Simulation summary

formula, symmetry, theory, energy of formation [eV per atom], measured
LiCa2In, #225, r2SCAN meta-GGA, -0.39, -
ZnAlO(PO4), #12, r2SCAN meta-GGA, -2.54, -
TiMoBr2Cl4, C2, r²SCAN+U+rVV10, -1.45, -
GdWO4Br, #12, r²SCAN+rVV10, -2.72, -
Sr2GeS4, P21/m, r2SCAN meta-GGA, -1.64, -
Sb8Te3, #166, DFT (PBE), -0.06, -
KHgBO3, #11, DFT (PBEsol), -1.61, -
SrAgGe3, #107, r2SCAN meta-GGA, -0.28, -
Mg3TeO6, #146, DFT (PBE), -2.08, -
KCaCl3, #63, r2SCAN meta-GGA, -2.57, "KCaCl3 (orthorhombic, Pnma): formation enthalpy = -1244.3 kJ/mol, or -2.5793 eV/atom (298 K)"
NaRhSn, #129, r2SCAN meta-GGA, -0.42, -
LiAsTeS, #26, r²SCAN+D4, -0.56, -
LiGaSnF6, #146, r2SCAN meta-GGA, -2.76, -
alpha-NiS, P63/mmc, r²SCAN+rVV10, -0.51, "formation enthalpy = -92.8 kJ/mol (NiAs type, 298 K)"
CuNi(BO3)F, #7, r²SCAN+U, -1.81, -
Be2SeS, #122, HSE06 hybrid DFT, -1.06, -
Co3Ni2Be4P, #129, r2SCAN meta-GGA, -0.41, -
Zr2VCr2Al, #63, r2SCAN meta-GGA, -0.11, -
Zr2RuPtSb2, #160, r2SCAN meta-GGA, -1.02, -
CsRb2P, #63, r²SCAN+rVV10, -0.32, -
K3MnO3, #2, r2SCAN meta-GGA, -1.72, -
Cs2ZnPb, #63, r²SCAN+rVV10, -0.23, -
Te2Cl, #12, HSEsol, -0.25, -
LaMoAsO, #129, r2SCAN meta-GGA, -1.98, -